Calculated properties

monoclinic InNTi3 in C2/m, Pb_{In}, 1-in-6 replacement / LDA (remark: doubtful: it includes the strain energy of another functional's geometry) / ΔE_sub 0.24 eV
CdHg3Zn4Te8 in Pmm2, Al substituting for Hg (site 2 of 2), 1 in 6 / optB86b-vdW (remark: doubtful: it includes the strain energy of another functional's geometry) / ΔE_sub -0.11 eV
L12 NbRu3 in Pm-3m, Sc_{Ru}, 1-in-24 replacement / PBEsol (remark: doubtful) / ΔE_sub 0.29 eV
monoclinic AlBa2LiS4 in P21/m, Br_{S} (site 1 of 3), 1-in-16 replacement / r²SCAN / ΔE_sub 1.39 eV